DFT results

With PBE, we obtain for tetragonal As2Ga5P2Sb [I-4m2] a hole effective mass mh* harmonically averaged over directions of 0.108 m0.
With PBEsol, we obtain for hexagonal HfO9Si3Sr [P-6c2] a hole effective mass mh* harmonically averaged over directions of 2.827 m0.
Calculations on cubic MgO8Rh4Zn [F-43m] with r2SCAN yield a hole effective mass mh* harmonically averaged over directions of 2.244 m0.
With r2SCAN+D3(BJ), we obtain for a two-dimensional crystal of monoclinic Ga2In2SSe3 [Cm] (layer count 2) a hole effective mass mh* harmonically averaged over directions of 3.027 m0.